At the r2SCAN+D3(BJ) level, Zn2Pd3Ti (space group P4/mmm) shows a net spin moment of 0.13 Bohr magnetons per atom.
According to DFT (PBEsol), Ga5AgZr (space group P4/mmm) has an average DOS within approximately ±0.2 eV of the Fermi level of 0.377 states/eV per atom.